{"formula": "LiYHfZr", "sg": "P3m1", "case": "neutral Li vacancy, 36-atom cell", "xc": "DFT-r2SCAN", "DOS within ~0.4 eV of E_F [states/eV per atom]": 1.049}
{"formula": "Al5GaSe6", "case": "sheet", "xc": "optB86b-vdW", "computed electronic band gap [eV]": 2.02}
{"formula": "In₄AlAs₂Sb₃", "sg": "R3m", "xc": "PET-OMat-S+D3(BJ) (machine-learned potential)", "second-order elastic constant C44 [GPa]": 18.07}
{"formula": "Hg₃Zn₂SeTe₄", "sg": "Cm", "xc": "DFT-PBE", "shortest interatomic contact [angstrom]": 2.587}